DFT results

Calculations on Cu3(AsO4)2 (No. 2) (double counting: following, bands: pbesol, kelvin: 600) with PBEsol+DMFT at 600 K with no U on the anions, paramagnetic yield a paramagnet's largest lasting local moment along one axis by DMFT of 0.81 μB and a largest instantaneous local moment along one axis by DMFT of 0.92 μB. With r2SCAN+DMFT at 600 K, paramagnetic, we obtain for LiAlV2S6 (No. 5) (double counting: following, bands: r2scan, kelvin: 600) a paramagnet's largest lasting local moment along one axis by DMFT of 1.18 μB and a largest instantaneous local moment along one axis by DMFT of 1.88 μB.